{"formula": "silicon carbide (SiC)", "sg": "F4̄3m, no. 216", "case": "Pb_Si at the (111) intrinsic stacking fault, charge state 0, relative to its bulk site", "xc": "PBEsol on rescaled r²SCAN geometries (VASP)", "remark": "not checked against measurements", "E_site at d = 0.3 Å from the fault center (cation-face side, hexagonal layer) [eV]": -0.006, "segregation energy E_seg (negative if favourable) in locally hexagonal stacking, 2.2 Å from the fault centre on the anion-face side [eV]": -0.038}